crystal & space group & functional & volume [Å³/atom] \\
\hline
Na3Pb2NpSe6 & C2/m & r²SCAN+rVV10 & 26 \\
K2Ti3Cl9 & P-1 & r²SCAN+U+rVV10 & 26 \\